formula  symmetry  case  functional  result
SrCu2O3  No. 65  -  DFT-PBEsol  E_f -1.40 eV/atom
BiAs2SbSe3Te3  -  2D sheet  DFT-PBEsol  E_f -0.10 eV/atom
VWCo2Si2  No. 26  -  DFT-PBEsol  min. optical phonon freq. at Γ (imag. as negative) 121.1 cm^-1
Hf3CN2  No. 11  -  DFT (r2SCAN)  N(E) within ~0.4 eV of EF 0.245 states/eV per atom
Al5BN6  R3  neutral B interstitial, 48-atom cell  BLYP  total spin moment ms of the cell 1 μ_B; maximum local spin moment 0.482 μ_B
(11-20) Mg2Zn2S3Se surface  No. 156  slab thickness = 7.9 Å  SevenNet-l3i5 (machine-learned potential)  E_surf 0.46 J m-2
Y3Lu2AlO9  P31m  -  DFT (r2SCAN)  volume per atom 13.0 Å^3/atom
InGaS2  P63mc  sheet, 2 layers  PET-OMat-S+D3(BJ) (machine-learned potential)  energy of cleavage 0.31 J m-2